| Crystal | Space group | Case | Method | Density of states within about 0.4 eV of the Fermi level [states/eV per atom] |
|---|---|---|---|---|
| In6SSe8 | Cm | neutral Se vacancy (site 3 of 8), 45-atom cell | rVV10 | 0.096 |
| Nb9Mo7 | Pm-3m | Sn substituting for Nb (next to 7 Mo and 1 Nb), 1 in 18 | DFT-r2SCAN | 0.754 |
| La2IrAu3Ga4 | P-4m2 | Au_Ga^{0} center (site 2 of 3), 30-site supercell | r2SCAN+rVV10 | 0.526 |
| Pt3NiSe8 | R-3m | - | GFN1-xTB (tight binding) | 0.515 |